DFT results

According to DFT-PBEsol, HfAl (P6̄m2, no. 187) (-2% [11̄00] uniaxial strain) has a mean density of states in a window of roughly ±0.2 eV centred on EF of 1.037 states/eV per atom, a mean Fermi velocity ⟨vF⟩ of 3.877 10⁵ m/s, a strain energy of 0.878 meV atom⁻¹ and an applied uniaxial stress (σ > 0 for tension) of -0.933 GPa.
At the DFT-PBEsol level, Pb2HfSnO6 (P4/mmm) shows a cell volume per atom of 13.7 A^3/atom.